Simulation summary

According to r²SCAN+U, trigonal Ba3Fe2RuO9 (barium iron ruthenium oxide) (P-3m1) has a Fermi-level DOS projected onto Ba 5d orbitals (per eV per Ba atom) of 0.075, a Fermi-level DOS projected onto Fe 3d orbitals (per eV per Fe atom) of 0.034, a Fermi-level DOS projected onto Ru 4d orbitals (per eV per Ru atom) of 2.34 and a Fermi-level DOS projected onto O 2p orbitals (per eV per O atom) of 0.42.
According to DFT (r2SCAN), rhombohedral Zr-Mn-Fe compound Zr3Mn7Fe2 (R-3m) has a Fermi-level DOS projected onto Zr 4d orbitals (per eV per Zr atom) of 0.78, a Fermi-level DOS projected onto Mn 3d orbitals (per eV per Mn atom) of 0.59 and a Fermi-level DOS projected onto Fe 3d orbitals (per eV per Fe atom) of 0.73.